Task: estimate the r²SCAN+rVV10 result for NaNp2Cl8 (No. 2).
Answer: distance to the next valence band of its spin 0.41 eV and distance to the valence top of the other spin 1.81 eV

Task: estimate the r²SCAN result for NiPt3Si4 (P21/m).
Answer: states at the Fermi level 0.25 per eV per atom